- β-Si3N4(0001) functionalized with Si-H (6.0 nm⁻²) and NH (6.0 nm⁻²), reaction N-H* + Hf(NMe2)4 → N-Hf(NMe2)3* + HNMe2 (Hf(NMe2)4 = tetrakis(dimethylamido)hafnium), 1.50 nm² cell: r2SCAN+rVV10 length of the Hf-N bond created by the reaction, measured in the product 2.19 Å